| Crystal | Symmetry | Case | Theory | Remark | Result |
|---|---|---|---|---|---|
| SrMgCu$_{2}$Si$_{2}$ | #164 | neutral Cu$_\text{Si}$, 24-atom cell, chemical potentials of the pure elements | HSE06 | doubtful: it includes the strain energy of another functional's geometry | energy of formation 0.47 eV |
| InAlAsSb | Pmmn | (100) surface, 12.5 Å film | LDA | - | workfunction 4.28 eV |
| Nb$_{4}$AlGeC$_{2}$ | #187 | (11$\bar{2}$0)-oriented surface, film 7.9 angstroms in thickness | PBEsol | - | density of states within about 0.2 eV of the Fermi energy 0.636 states/eV per atom |
| SrAl$_{2}$Te$_{4}$ | #97 | (100)-oriented surface, film 12.3 angstroms in thickness | HSE06 | - | calculated electronic band gap 2.59 eV |
| Mn$_{3}$Al$_{2}$B$_{2}$ | #65 | - | HSE06 | - | net spin moment 0.60 μB per atom |
| HfZrVSe$_{6}$ | #146 | - | r2SCAN+D3(BJ)+SOC | doubtful: the cells may be in different spin or electronic states, so their differences needn't come from the stated change | net spin moment 0.13 μB per atom |
| tetragonal LiLuF$_{4}$ | - | (101)-oriented surface, film 9.2 angstroms in thickness | HISS+SOC | - | electron affinity (EA) 1.18 eV |
| ordered Hf$_{0.5}$Zr$_{0.5}$NbN$_{2}$ | #12 | F$_\text{N}$ (next to 2 Hf, 3 Nb and 1 Zr), x_F = 12.5% | LDA | - | density of states within about 0.4 eV of the Fermi energy 0.331 states/eV per atom |
| RbMgMnCl$_{6}$ | #5 | - | PBEsol | - | lowest optical phonon frequency at Γ (imaginary shown as negative) 54.06 cm⁻¹ |
| CdTiTeO6 | P312 | neutral O vacancy, 27-atom cell | PBEsol | - | calculated maximum bandgap in the neighbourhood of the Fermi energy 1.807 eV; calculated energy separation between the highest filled and lowest empty states 1.807 eV |
| FeSn$_{4}$ | #124 | (101)-oriented surface, film 4.2 angstroms in thickness | PBEsol | - | net spin moment 0.31 μB per atom |
| TaWS$_{3}$Te | #8 | sheet, N = 2 layers | r2SCAN+rVV10 | doubtful | workfunction 5.82 eV |
| Ca$_{3}$MgAg$_{2}$Tl$_{6}$Al$_{3}$ | #22 | - | PBEsol | - | calculated electronic band gap 0.00 eV |
| Nb$_{6}$InS$_{8}$ | #143 | neutral S$_\text{Nb}$ (site 1 of 2), supercell size: 30 atoms | r2SCAN-L | - | density of states within about 0.4 eV of the Fermi energy 0.333 states/eV per atom |
| InGaAl2P4 | I-42m | (100) surface, 13.9 Å film | mTASK | - | calculated smallest direct gap 2.337 eV |
| Ni5SnAs2 | Immm | (001) surface, 5.6 Å film | r²SCAN | - | surface energy 1.30 J/m^2 |
| Zr$_{2}$TiNbN$_{4}$ | #187 | - | r2SCAN+D3(BJ) | - | density of states within about 0.4 eV of the Fermi energy 0.362 states/eV per atom |
| ordered Co$_{5}$Mo$_{0.5}$W$_{0.5}$Si$_{4}$ | #139 | - | MACE-MPA-0 (machine-learned potential) | - | polycrystalline transverse sound velocity 3.411 km/s; Debye temperature (elastic) 513.5 K |
| SrCuS$_{2}$ | #63 | (001)-oriented surface, film 9.0 angstroms in thickness | HSE06 | - | ionisation energy 5.47 eV |
| NaMoF$_{6}$ | #225 | (001)-oriented surface, film 4.2 angstroms in thickness | HSE06 | - | ionisation energy 7.26 eV |
| K2NbCl6 | P-3m1 | - | r2SCAN+D3(BJ) | - | cell parameter a 6.855 angstrom; lattice parameter c 5.687 angstrom |
| SrCa$_{3}$Rh | #2 | (001)-oriented surface, film 21.1 angstroms in thickness | r²SCAN | - | surface energy 0.48 J/m^2 |
| CsRbNiCl5 | Imm2 | - | PBEsol | - | polycrystalline shear modulus in the Voigt-Reuss-Hill approximation 6.38 GPa; Young's modulus (Voigt–Reuss–Hill average) 16.41 GPa; maximum zone-centre phonon frequency ω$_{max}$ of the modelled cell 361.9 cm⁻¹; maximum spin magnetic moment on a single atom 0.644 μ_B; mixing enthalpy with respect to I4mm Cs$_{2}$NiCl$_{5}$ and I4mm Rb$_{2}$NiCl$_{5}$ 3.310 meV atom⁻¹; ν (Hill average) 0.286 |
| V$_{3}$Cr$_{2}$Ru | #123 | (101)-oriented surface, film 8.3 angstroms in thickness | LDA | - | density of states within about 0.2 eV of the Fermi energy 0.900 states/eV per atom |